Relaxed structures from a DFT study of interstitial C at the Si core of the 90° Shockley partial in SiC (F-43m)

They can include metastable forms and reference structures, such as a clean host or a free molecule. Learned potentials proposed many of the starting structures, and made any amorphous part.

The defect in the dipole's cell (C289Si288), relaxed in r2SCAN:
577
Lattice="15.0888 -15.1411 0.0158 16.9147 15.1411 -0.0209 0 0 12.3218" pbc="T T T"
Si 19.153 -9.754 0.008
C 19.141 -7.878 0.008
Si 20.906 -7.252 0.01
C 15.645 -5.365 0.006
C 20.927 -5.381 0.011
C 10.26 -5.313 0.004
Si 22.7 -4.786 0.024
Si 12.08 -4.704 0.014
Si 17.432 -4.737 0.005
C 22.754 -2.901 0.023
C 27.846 -2.915 0
C 12.171 -2.807 0.033
C 17.539 -2.848 0.003
Si 14.023 -2.194 0.019
C 14.289 -0.31 0.026
Si 16.094 0.323 0.002
C 16.286 2.211 0.002
C 27.273 2.158 -0.005
C 11.056 2.326 0.021
Si 18.086 2.84 -0.005
Si 12.822 2.89 0.017
C 18.157 4.73 -0.002
C 23.552 4.678 0.02
C 12.864 4.759 0.014
Si 19.953 5.35 -0.001
Si 25.354 5.329 -0.006
Si 9.347 5.398 -0.002
Si 14.631 5.374 0.006
C 9.341 7.249 0.001
C 19.965 7.247 -0.006
C 14.634 7.253 0.005
Si 11.106 7.858 0.022
Si 16.399 7.884 -0.005
Si 21.754 7.879 -0.005
C 11.082 9.719 0.046
C 16.358 9.771 -0.013
Si 12.828 10.358 0.001
Si 23.548 2.753 0.058
Si 24.524 -2.322 0.166
Si 10.866 0.483 0.203
C 25.059 -0.499 0.599
C 26.594 -0.492 1.307
Si 8.673 0.486 1.252
C 13.058 -12.935 1.534
Si 14.821 -12.298 1.536
C 14.742 -10.408 1.539
C 20.043 -10.395 1.538
Si 11.133 -9.804 1.542
Si 16.51 -9.775 1.541
C 11.131 -7.887 1.541
C 16.493 -7.887 1.543
C 21.778 -7.885 1.546
Si 12.93 -7.253 1.543
Si 18.263 -7.255 1.547
Si 7.543 -7.24 1.546
C 12.965 -5.352 1.548
C 18.293 -5.372 1.547
C 7.536 -5.312 1.532
Si 14.771 -4.73 1.548
Si 9.345 -4.638 1.524
C 20.15 -2.871 1.542
C 3.784 -2.847 1.523
C 9.341 -2.658 1.5
Si 26.966 -2.327 1.548
Si 5.55 -2.198 1.519
Si 16.699 -2.206 1.542
C 22.173 -0.384 1.487
C 5.242 -0.309 1.504
C 16.952 -0.32 1.526
Si 3.453 0.322 1.512
Si 18.77 0.308 1.498
Si 30.181 0.312 1.495
C 3.273 2.215 1.515
C 18.967 2.196 1.528
C 8.478 2.338 1.483
Si 26.273 2.727 1.542
Si 20.799 2.8 1.53
Si 5.009 2.865 1.517
Si 15.44 2.852 1.544
Si 10.223 2.975 1.547
C 15.503 4.74 1.544
C 20.848 4.703 1.537
C 26.247 4.664 1.529
C 10.228 4.817 1.546
Si 6.702 5.398 1.524
Si 17.28 5.365 1.539
C 22.664 7.242 1.538
C 17.288 7.255 1.536
Si 13.752 7.88 1.547
Si 19.066 7.879 1.532
C 13.715 9.755 1.544
C 19.025 9.772 1.522
Si 15.463 10.397 1.529
Si 20.8 10.402 1.518
C 15.371 12.282 1.512
Si 17.11 12.928 1.506
C 16.901 14.82 1.495
Si 23.547 -7.29 1.555
C 23.542 -5.444 1.561
Si 20.067 -4.755 1.55
Si 25.292 -4.835 1.624
C 14.881 -2.839 1.552
Si 21.925 -2.274 1.554
Si 11.301 -2.127 1.57
C 11.725 -0.271 1.648
Si 13.503 0.339 1.586
C 24.387 2.105 1.65
C 13.664 2.23 1.553
Si 22.656 5.322 1.559
Si 12.001 5.396 1.554
C 11.993 7.255 1.558
C 25.264 -2.992 1.712
Si 23.922 0.231 1.863
C 7.891 -0.274 2.845
Si 8.314 -2.132 3.026
C 29.283 -0.335 2.995
Si 6.114 0.343 3.012
Si 21.344 0.266 3.018
Si 27.405 0.266 2.952
C 5.903 2.235 3.042
Si 29.037 2.82 3.048
Si 7.611 2.934 3.027
C 18.023 12.292 3.049
Si 14.467 12.918 3.045
C 15.725 -12.93 3.073
Si 17.477 -12.295 3.073
C 12.053 -10.421 3.079
C 17.402 -10.41 3.078
Si 13.836 -9.781 3.079
Si 19.158 -9.772 3.078
C 8.441 -7.89 3.084
C 13.824 -7.886 3.082
C 19.136 -7.897 3.083
Si 15.608 -7.256 3.083
Si 20.898 -7.28 3.088
Si 10.234 -7.229 3.074
C 15.644 -5.366 3.086
C 20.905 -5.421 3.09
C 10.252 -5.302 3.061
Si 22.67 -4.847 3.095
Si 6.597 -4.708 3.075
Si 12.075 -4.702 3.084
Si 17.43 -4.737 3.086
C 22.676 -3.021 3.09
C 27.849 -2.9 3.095
C 6.518 -2.815 3.054
C 12.167 -2.808 3.095
C 17.535 -2.849 3.085
Si 2.864 -2.212 3.068
Si 14.027 -2.189 3.093
Si 19.326 -2.225 3.08
C 2.641 -0.319 3.059
C 14.337 -0.308 3.108
C 19.551 -0.337 3.059
Si 0.835 0.318 3.053
Si 16.127 0.323 3.084
C 16.296 2.212 3.083
C 21.663 2.153 3.094
C 27.248 2.164 3.055
C 11.111 2.382 3.081
Si 18.093 2.838 3.075
Si 12.856 2.92 3.09
C 18.16 4.729 3.077
C 23.548 4.677 3.121
C 7.589 4.792 3.054
C 12.883 4.785 3.092
Si 19.955 5.347 3.078
Si 25.354 5.326 3.077
Si 9.349 5.409 3.083
Si 14.642 5.388 3.086
C 19.966 7.245 3.072
C 9.34 7.259 3.087
C 14.641 7.262 3.085
Si 11.111 7.854 3.105
Si 16.403 7.889 3.077
Si 21.755 7.877 3.075
C 11.091 9.705 3.129
C 16.36 9.774 3.069
C 21.724 9.779 3.06
Si 12.828 10.362 3.091
Si 18.122 10.403 3.062
Si 10.996 0.527 3.188
Si 23.537 2.755 3.179
Si 24.357 -2.348 3.265
C 23.846 -0.515 3.728
Si 8.904 0.538 4.15
C 22.307 -0.504 4.404
C 26.736 -0.38 4.538
C 8.488 2.322 4.539
C 13.044 -12.938 4.608
Si 14.815 -12.301 4.61
C 14.738 -10.41 4.618
C 20.049 -10.393 4.611
Si 11.15 -9.777 4.62
Si 16.508 -9.777 4.616
C 11.138 -7.868 4.615
C 16.49 -7.89 4.622
C 21.784 -7.891 4.629
Si 18.261 -7.26 4.621
Si 23.549 -7.284 4.645
Si 7.54 -7.241 4.627
Si 12.933 -7.244 4.621
C 18.287 -5.38 4.625
C 23.545 -5.43 4.648
C 7.534 -5.324 4.611
C 12.966 -5.347 4.622
Si 20.06 -4.769 4.626
Si 14.77 -4.727 4.626
Si 9.336 -4.648 4.591
C 20.136 -2.895 4.623
C 3.804 -2.838 4.608
C 14.881 -2.837 4.63
C 9.344 -2.718 4.558
Si 21.907 -2.33 4.612
Si 26.96 -2.271 4.625
Si 5.589 -2.197 4.611
Si 16.697 -2.203 4.626
Si 11.29 -2.127 4.624
C 5.325 -0.298 4.582
C 16.946 -0.318 4.629
Si 3.498 0.325 4.587
Si 18.747 0.313 4.607
Si 30.156 0.31 4.553
C 3.286 2.216 4.591
C 13.662 2.232 4.635
C 18.954 2.202 4.62
Si 20.779 2.815 4.62
Si 26.343 2.807 4.628
Si 5.02 2.869 4.584
Si 15.439 2.853 4.628
Si 10.23 2.968 4.616
C 15.504 4.741 4.625
C 20.841 4.713 4.623
C 26.282 4.711 4.612
C 10.233 4.811 4.625
Si 22.648 5.334 4.642
Si 6.712 5.385 4.603
Si 12.002 5.393 4.633
Si 17.282 5.365 4.62
C 22.66 7.246 4.62
C 11.994 7.252 4.643
C 17.291 7.255 4.617
Si 13.754 7.876 4.627
Si 19.07 7.881 4.613
C 13.718 9.748 4.625
C 19.032 9.775 4.604
Si 15.464 10.399 4.609
Si 20.81 10.408 4.602
C 15.37 12.287 4.591
Si 17.111 12.929 4.585
C 16.89 14.821 4.558
Si 25.301 -4.825 4.684
C 25.278 -2.974 4.737
C 11.754 -0.267 4.686
Si 13.514 0.339 4.652
C 24.562 2.14 4.734
Si 24.991 0.259 4.947
C 9.163 -0.199 5.818
Si 21.516 0.257 6.049
C 15.722 -12.928 6.146
Si 17.474 -12.291 6.144
Si 19.158 -9.756 6.146
C 10.255 -5.309 6.136
Si 6.613 -4.686 6.148
C 6.567 -2.801 6.13
Si 2.88 -2.205 6.147
C 2.646 -0.312 6.125
C 19.637 -0.341 6.107
C 29.364 -0.339 6.109
Si 0.828 0.32 6.122
Si 27.571 0.264 6.07
Si 6.087 0.392 6.135
C 21.694 2.154 6.136
C 5.88 2.267 6.131
Si 29.048 2.832 6.141
Si 7.616 2.888 6.109
C 7.597 4.762 6.138
C 16.362 9.773 6.15
C 21.735 9.786 6.143
Si 18.127 10.406 6.143
C 18.032 12.297 6.13
Si 14.472 12.908 6.132
C 12.057 -10.412 6.161
C 17.404 -10.403 6.152
Si 13.839 -9.776 6.16
C 8.442 -7.885 6.167
C 13.823 -7.88 6.162
C 19.142 -7.879 6.157
Si 15.608 -7.254 6.163
Si 20.909 -7.258 6.163
Si 10.235 -7.228 6.153
C 15.642 -5.363 6.167
C 20.928 -5.385 6.169
Si 22.7 -4.787 6.185
Si 12.075 -4.702 6.157
Si 17.43 -4.736 6.165
C 22.753 -2.902 6.185
C 27.846 -2.915 6.162
C 12.172 -2.808 6.16
C 17.537 -2.847 6.166
Si 14.024 -2.189 6.168
Si 19.336 -2.223 6.156
Si 8.454 -2.05 6.153
C 14.319 -0.308 6.192
Si 16.107 0.323 6.17
Si 10.866 0.41 6.185
C 16.288 2.212 6.169
C 27.273 2.158 6.156
C 11.037 2.291 6.168
Si 18.087 2.842 6.159
Si 23.548 2.754 6.221
Si 12.807 2.877 6.171
C 18.158 4.732 6.162
C 23.552 4.678 6.183
C 12.861 4.752 6.171
Si 25.354 5.331 6.157
Si 9.351 5.391 6.164
Si 14.628 5.371 6.166
Si 19.954 5.352 6.162
C 9.342 7.245 6.169
C 14.635 7.252 6.166
C 19.968 7.25 6.156
Si 11.106 7.856 6.185
Si 16.4 7.885 6.157
Si 21.759 7.885 6.157
C 11.082 9.718 6.209
Si 12.828 10.358 6.163
Si 24.523 -2.323 6.328
C 7.776 -0.29 6.5
C 25.059 -0.499 6.76
C 26.593 -0.492 7.467
C 22.174 -0.384 7.65
C 16.901 14.822 7.645
C 13.06 -12.933 7.691
Si 14.823 -12.296 7.691
C 14.744 -10.405 7.697
C 20.035 -10.362 7.684
Si 11.133 -9.798 7.702
Si 16.512 -9.773 7.696
C 11.128 -7.879 7.699
C 16.494 -7.886 7.701
C 21.78 -7.884 7.7
Si 18.265 -7.256 7.701
Si 23.549 -7.29 7.716
Si 7.545 -7.231 7.708
Si 12.927 -7.247 7.703
C 18.292 -5.374 7.705
C 23.543 -5.444 7.723
C 7.55 -5.301 7.694
C 12.958 -5.344 7.706
Si 20.067 -4.756 7.708
Si 9.366 -4.661 7.676
Si 14.766 -4.727 7.708
C 20.149 -2.872 7.703
C 3.833 -2.817 7.691
C 14.871 -2.835 7.714
C 9.437 -2.75 7.659
Si 21.924 -2.273 7.715
Si 26.966 -2.328 7.709
Si 11.314 -2.153 7.695
Si 16.692 -2.206 7.705
Si 5.629 -2.141 7.672
C 5.263 -0.254 7.686
C 11.662 -0.277 7.727
C 16.944 -0.321 7.701
Si 3.459 0.339 7.675
Si 13.461 0.336 7.714
Si 18.765 0.308 7.666
Si 30.182 0.313 7.65
C 3.264 2.229 7.67
C 13.639 2.221 7.713
C 18.965 2.196 7.693
C 8.438 2.347 7.715
Si 26.274 2.728 7.703
Si 15.423 2.848 7.705
Si 20.799 2.802 7.693
Si 4.981 2.916 7.655
Si 10.206 2.912 7.713
C 15.495 4.735 7.706
C 20.85 4.707 7.7
C 26.247 4.666 7.69
C 10.221 4.774 7.71
Si 22.657 5.327 7.721
Si 6.703 5.401 7.668
Si 11.988 5.373 7.712
Si 17.276 5.366 7.7
C 11.988 7.239 7.72
C 22.669 7.249 7.701
C 17.291 7.257 7.698
Si 13.748 7.871 7.707
Si 19.072 7.888 7.693
C 13.713 9.749 7.706
C 19.041 9.784 7.685
Si 15.462 10.395 7.69
Si 20.824 10.428 7.678
C 15.372 12.281 7.673
Si 17.112 12.929 7.665
Si 25.292 -4.835 7.786
C 24.388 2.106 7.811
C 25.264 -2.993 7.873
Si 23.923 0.232 8.025
Si 8.22 0.554 7.992
Si 27.406 0.266 9.112
C 15.719 -12.927 9.231
Si 17.467 -12.285 9.231
C 12.054 -10.417 9.239
C 17.4 -10.403 9.237
Si 13.837 -9.779 9.238
Si 19.153 -9.758 9.237
C 8.443 -7.886 9.247
C 13.823 -7.882 9.242
C 19.135 -7.889 9.243
Si 15.608 -7.256 9.243
Si 20.897 -7.274 9.244
Si 10.237 -7.23 9.241
C 15.642 -5.365 9.247
C 20.905 -5.418 9.247
C 10.255 -5.307 9.237
Si 17.43 -4.74 9.246
Si 6.653 -4.642 9.233
C 22.677 -3.019 9.25
C 17.532 -2.852 9.246
C 6.651 -2.665 9.225
Si 2.869 -2.2 9.218
Si 19.324 -2.227 9.241
Si 8.607 -2.132 9.215
C 2.615 -0.308 9.207
C 19.55 -0.339 9.222
C 29.283 -0.335 9.152
Si 0.82 0.322 9.205
Si 16.088 0.322 9.247
Si 21.344 0.266 9.18
Si 5.989 0.529 9.24
C 16.28 2.21 9.244
C 27.249 2.164 9.215
C 5.816 2.377 9.218
Si 18.086 2.837 9.235
Si 29.038 2.822 9.208
Si 7.558 3.014 9.223
C 18.159 4.732 9.238
C 7.575 4.84 9.228
Si 25.355 5.327 9.238
Si 9.35 5.403 9.243
Si 14.621 5.363 9.246
Si 19.958 5.355 9.238
C 14.629 7.244 9.246
C 9.342 7.254 9.248
C 19.977 7.261 9.233
Si 16.397 7.881 9.237
Si 21.773 7.902 9.235
C 16.36 9.769 9.23
C 21.763 9.827 9.222
Si 18.124 10.404 9.221
C 18.027 12.294 9.206
Si 14.465 12.917 9.204
Si 22.669 -4.844 9.254
Si 12.075 -4.697 9.25
C 27.849 -2.902 9.255
C 12.159 -2.795 9.267
Si 14.013 -2.191 9.259
C 9.173 -0.301 9.266
C 14.259 -0.306 9.274
Si 10.896 0.36 9.289
C 11.024 2.24 9.255
C 21.663 2.154 9.255
Si 23.537 2.756 9.34
Si 12.796 2.858 9.253
C 12.849 4.736 9.253
C 23.549 4.679 9.282
Si 11.11 7.849 9.265
C 11.092 9.701 9.289
Si 12.827 10.359 9.251
Si 24.357 -2.347 9.425
C 23.847 -0.514 9.889
Si 8.19 0.534 10.547
C 22.309 -0.504 10.564
Si 5.581 -2.152 10.745
C 26.738 -0.379 10.698
C 5.205 -0.27 10.743
Si 30.152 0.31 10.713
C 8.428 2.344 10.74
C 15.366 12.284 10.749
Si 17.105 12.929 10.741
C 16.882 14.822 10.716
C 13.042 -12.937 10.769
Si 14.812 -12.3 10.772
C 14.738 -10.409 10.779
C 20.032 -10.36 10.792
Si 11.152 -9.778 10.783
Si 16.508 -9.776 10.78
C 11.139 -7.868 10.783
C 16.491 -7.89 10.784
C 21.777 -7.868 10.792
Si 18.261 -7.26 10.786
Si 23.549 -7.278 10.803
Si 7.543 -7.237 10.786
Si 12.933 -7.242 10.785
C 18.288 -5.381 10.788
C 23.545 -5.426 10.807
C 7.545 -5.306 10.779
C 12.965 -5.343 10.79
Si 20.061 -4.77 10.787
Si 25.302 -4.824 10.843
Si 9.361 -4.67 10.791
Si 14.77 -4.727 10.789
C 20.136 -2.896 10.783
C 3.809 -2.828 10.758
C 14.875 -2.837 10.795
C 9.397 -2.748 10.81
Si 21.907 -2.33 10.772
Si 26.961 -2.271 10.785
Si 16.692 -2.207 10.787
Si 11.292 -2.15 10.832
C 16.926 -0.321 10.784
Si 3.425 0.337 10.751
Si 13.431 0.34 10.835
Si 18.738 0.312 10.764
C 3.256 2.229 10.762
C 13.637 2.222 10.798
C 18.95 2.201 10.777
Si 15.425 2.846 10.786
Si 20.778 2.816 10.778
Si 26.344 2.807 10.788
Si 4.973 2.916 10.775
Si 10.201 2.909 10.785
C 15.494 4.734 10.785
C 20.842 4.716 10.782
C 26.283 4.71 10.773
C 10.216 4.77 10.783
Si 22.65 5.337 10.801
Si 6.694 5.42 10.774
Si 11.987 5.372 10.795
Si 17.277 5.363 10.779
C 11.987 7.237 10.803
C 17.289 7.254 10.776
C 22.664 7.254 10.78
Si 13.748 7.867 10.787
Si 19.07 7.883 10.773
C 13.715 9.741 10.784
C 19.036 9.779 10.762
Si 15.46 10.395 10.768
Si 20.815 10.419 10.757
C 25.279 -2.973 10.897
C 11.582 -0.264 10.902
C 24.563 2.141 10.895
Si 24.993 0.259 11.107
C 7.772 -0.275 12.124
Si 21.516 0.257 12.206
Si 27.571 0.264 12.232
C 15.714 -12.929 12.314
Si 17.464 -12.289 12.319
C 12.058 -10.415 12.323
C 17.399 -10.402 12.323
Si 13.84 -9.778 12.322
C 8.443 -7.886 12.327
C 13.825 -7.882 12.324
Si 15.609 -7.255 12.325
Si 10.237 -7.235 12.327
Si 6.594 -4.707 12.315
C 6.51 -2.813 12.298
Si 2.86 -2.207 12.3
Si 19.337 -2.224 12.315
Si 8.299 -2.135 12.263
C 2.611 -0.316 12.294
C 19.636 -0.342 12.262
C 29.365 -0.339 12.272
Si 0.809 0.318 12.289
Si 6.008 0.354 12.285
C 5.878 2.25 12.29
C 21.694 2.154 12.295
Si 29.048 2.83 12.303
Si 7.59 2.947 12.296
C 7.58 4.798 12.302
C 21.724 9.781 12.302
Si 18.121 10.402 12.3
C 18.02 12.292 12.284
Si 14.472 12.908 12.292
